[r2SCAN+rVV10] a-Si₃N₄ with 4.3 NH₂/nm² and 4.3 NH/nm², bis(ethylcyclopentadienyl)ruthenium adsorbed on a full inhibitor layer of pivalic acid (bound by tBuCOOH + NH2* → C5H9O2* + NH3; 3.4 per nm²), less one molecule per cell,, 1.16 nm² surface unit cell (remark: not checked against measurements; one patch of a glass that a learned potential made; the slab has a lower form): molecular adsorption energy (negative if bound) = -0.84 eV
[optB88-vdW//r2SCAN+rVV10] bare (100) face of TiN, tetrakis(dimethylamido)molybdenum adsorbed on a full inhibitor layer of bis(dimethylamino)dimethylsilane (bound by SiMe2(NMe2)2 → SiC4H12N* + C2H6N*; 1.1 per nm²), less one molecule per cell,, 1.78 nm² surface unit cell (remark: not checked against measurements): molecular adsorption energy (negative if bound) = -2.91 eV
[rev-vdW-DF2//r2SCAN+rVV10] amorphous SiO₂ surface bearing 4.1 OH groups per nm², (benzene)(1,3-cyclohexadiene)ruthenium adsorbed on a full inhibitor layer of acetic acid (bound by AcOH + OH* → C2H3O2* + H2O; 3.4 per nm²), less one molecule per cell,, 1.45 nm² surface unit cell (remark: not checked against measurements; one patch of a glass that a learned potential made; the slab has a lower form): molecular adsorption energy (negative if bound) = -0.68 eV
[ωB97M-V//r2SCAN+rVV10] amorphous Al₂O₃ surface bearing 7.2 OH groups per nm², methylsilane adsorbed, 1.11 nm² surface unit cell (remark: not checked against measurements; includes a surface proton's move; one patch of a glass that a learned potential made; the slab has a lower form): molecular adsorption energy (negative if bound) = -0.61 eV
[rev-vdW-DF2//r2SCAN+rVV10] clean (110) facet of W, tetrakis(dimethylamido)hafnium adsorbed on a full inhibitor layer of hexafluoroacetylacetone (enol) (bound by Hhfac → C5HO2F6* + ½ H2; 2.0 per nm²), less one molecule per cell,, 1.48 nm² surface unit cell (remark: not checked against measurements): molecular adsorption energy (negative if bound) = -1.17 eV
[r2SCAN+rVV10] clean (0001) facet of Ru, MoO2Cl2 adsorbed on a full inhibitor layer of butylphosphonic acid (bound by BuPO3H2 → PC4H10O3* + ½ H2; 5.7 per nm²), less one molecule per cell,, 1.57 nm² surface unit cell (remark: not checked against measurements; the reference layer relaxed to a lower form): molecular adsorption energy (negative if bound) = -2.64 eV
[optB88-vdW//r2SCAN+rVV10] amorphous HfO₂ surface bearing 6.7 OH groups per nm², tetrakis(dimethylamido)hafnium adsorbed on a full inhibitor layer of acetylacetone (enol) (bound by Hacac + OH* → C5H7O2* + H2O; 3.3 per nm²), less one molecule per cell,, 1.19 nm² surface unit cell (remark: not checked against measurements; one patch of a glass that a learned potential made): molecular adsorption energy (negative if bound) = -0.99 eV
[optB88-vdW//r2SCAN+rVV10] clean (110) facet of Mo, Mo(CO)6 adsorbed on a full inhibitor layer of benzenethiol (bound by PhSH → C6H5* + S* + ½ H2; 2.0 per nm²), 1.54 nm² surface unit cell (remark: not checked against measurements): molecular adsorption energy (negative if bound) = -0.59 eV